Computed values

Crystal	Space group	Method	Remark	E_f [eV/atom]
ZrTaIr2	#123	hybrid DFT (HSE06)	doubtful: it includes the strain energy of another functional's geometry	-0.81
cesium hexachloroplumbate(IV)	#164	DFT (r2SCAN)	-	-1.58
Sc6CuAuAl4	#139	r²SCAN+SOC	-	-0.52
Co2NiPt3Cu8	C2	MACE-MPA-0 (machine-learned potential)	-	-0.01